Computed values

compound	symmetry	functional	mixing energy relative to SrAg2GeS4 and CaAg2GeS4 in the I222 structure [meV atom⁻¹]
ordered Sr0.5Ca0.5Ag2GeS4	P222	LDA	1.050